Computed values

| formula | symmetry | method | electron effective mass [m_0] |
|---|---|---|---|
| AlGeO3 | P-31m | DFT (PBEsol) | 0.40 |
| Pb2Sn2MgTe5 | R3m | DFT (r2SCAN) | 0.15 |